Computed values

1. Zn at the Σ7 (321)[-111] symmetric tilt grain boundary in fcc Rh, substituting for Rh, 3.7 solute atoms per nm²: r2SCAN nearest-neighbor Zn-Rh distance (shortest) 2.44 Å, QTAIM (Bader) atomic charge of the Zn solute 0.42 e, dilation normal to the GB plane relative to the clean GB -0.06 Å